First-principles data

crystal & symmetry & system & method & remark & result & observed \\
\hline
ScAuO2 & R-3m & - & DFT-r2SCAN & - & calculated Eg (direct) 2.313 eV & - \\
Mg3MoP4 & Pmn21 & +0.5% uniaxial strain along [100] & DFT-HSE06 & - & calculated Eg (direct) 1.486 eV; E(ε) − E(0) 0.080 meV/atom; uniaxial stress σ (positive in tension) 0.211 GPa & - \\
RhBiI₆ & C2 & - & optB88-vdW & - & calculated Eg (direct) 1.223 eV & - \\
SnHgS2 & R-3m & - & DFT-r2SCAN & - & calculated Eg (direct) 0.679 eV & - \\
BaGeAs₂O₈ & C2/m & -2% biaxial strain in the (001) plane & evGW@r2SCAN & - & calculated Eg (direct) 6.965 eV & - \\
Al₄GaPSb₄ & R3m & +3% biaxial strain in the (0001) plane & vdW-DF-cx & doubtful: the gap is so narrow that the bands may be crossed or inverted & calculated Eg (direct) 0.114 eV & - \\
Ca3S2Se & Immm & - & evGW0@r2SCAN & - & calculated Eg (direct) 4.790 eV & - \\
Ca₅SrP₃At₃ & Cm & at 3 GPa & WC & - & calculated Eg (direct) 1.709 eV & - \\
ZnPI & Cmcm & - & HSE06+D3(BJ) & doubtful & calculated Eg (direct) 0.212 eV & - \\
Sc₂CdS₄ & P4̄2m & on the lattice of CdAl2S4 & DFT-HSE06 & - & calculated Eg (direct) 3.245 eV & unstrained Sc2CdS4 (spinel, Fd-3m): optical gap = 2.3 eV (optical absorption) \\
cubic vacancy-ordered double perovskite Rb₂TeI₆ & - & on the lattice of Cs2TeI6 & DFT-r2SCAN & - & calculated Eg (direct) 1.899 eV & - \\
AuKRbAs & Ama2 & at 1.5 GPa & r2SCAN+D4 & - & calculated Eg (direct) 1.239 eV & - \\
Zn₄CdO₅ & R3m & - & TPSSh & - & calculated Eg (direct) 1.034 eV & - \\
Ag2Al2STeSe2 & C2 & +0.5% biaxial strain in the (001) plane & DFT-PBEsol & - & calculated Eg (direct) 1.131 eV & - \\
AlBSb2 & Pmn21 & - & DFT-HSE06 & - & calculated Eg (direct) 0.467 eV & - \\
InIrBe₄ & F4̄3m & on the lattice of Be4IrAl & AM05 & - & calculated Eg (direct) 1.175 eV & - \\
BaAlGaTe4 & P-42m & - & DFT (LDA) & - & calculated Eg (direct) 0.955 eV & - \\
K2CuGaF6 & C2/m & - & DFT-HSE06 & - & calculated Eg (direct) 4.682 eV & - \\
HgZnSeTe & P3m1 & +3% biaxial strain in the (001) plane, other dimensions held & B1WC & - & calculated Eg (direct) 0.354 eV & - \\
SrMg₂SbBi & P3m1 & - & GLLB-SC & - & calculated Eg (direct) 2.078 eV & - \\
In2S3 & C2/m & +2% biaxial strain in the (001) plane & DFT (LDA) & - & calculated Eg (direct) 0.842 eV & unstrained In2S3 (β, tetragonal, spinel type, I41/amd): smallest direct gap = 2.03 eV \\
CdNaPSe₄ & I4̄ & on the lattice of NaCdPS4 & DFT-PBEsol & - & calculated Eg (direct) 1.908 eV & - \\
B4CO4 & I-4 & at 2.5 GPa & DFT-HSE06 & - & calculated Eg (direct) 7.363 eV & - \\
TiSnS₂Se₂ & C2 & - & DFT-HSE06 & - & calculated Eg (direct) 2.422 eV & - \\
PbSrSe₂ & R3̄m & on the lattice of BaPbSe2 & WC & - & calculated Eg (direct) 1.349 eV & - \\
CaSb₂O₆ & C2/m & - & DFT-HSE06 & - & calculated Eg (direct) 3.896 eV & - \\
stannite-type ZnAg₂GeS₄ & - & - & DFT-r2SCAN & - & calculated Eg (direct) 1.013 eV & band gap = 2.5 eV (tetragonal) \\
Sn₂BaS₃ & I4/mmm & - & GLLB-SC & - & calculated Eg (direct) 1.004 eV & - \\
MgO & Fm-3m & - & WC & - & calculated Eg (direct) 4.716 eV & band gap = 7.77 eV (rocksalt, 300 K) \\
Ga₂Li₂Se₃Te & C2 & - & r2SCAN0 & - & calculated Eg (direct) 3.851 eV & - \\
Ba4SSe3 & P4/mmm & - & BLYP & - & calculated Eg (direct) 2.485 eV & - \\
ZrCaN₂ & P4/nmm & - & DFT-r2SCAN & - & calculated Eg (direct) 1.949 eV & - \\